Within TASK on r2SCAN geometries, Si₃Ge (space group P-4m2) in which Ga replaces 0.694% of the Si atoms (2.5×10²⁰ cm⁻³) (ordered alloy, periodic neutral dopants, site beside 2 Si and 2 Ge, undoped r2SCAN lattice, site symmetry mm2, no SOC) (remark: not checked against measurements; another form is close in energy, and other methods may prefer it) is found to have a dopant scattering potential for holes (rms matrix element times cell volume, between states 0.40 Å⁻¹ apart and 0.08 eV from the band edge) of 220 eV Å³.
Within r2SCAN meta-GGA, Si₃Ge (space group P-4m2) in which B replaces 0.521% of the Si atoms (1.9×10²⁰ cm⁻³) (ordered-alloy host, neutral dopant superlattice, 4 Si nearest neighbors, lattice fixed at the undoped r2SCAN value, -42m site, without SOC) (remark: not checked against measurements; another form is close in energy, and other methods may prefer it) is found to have a dopant scattering potential for holes (rms matrix element times cell volume, between states 0.40 Å⁻¹ apart and 0.08 eV from the band edge) of 90 eV Å³.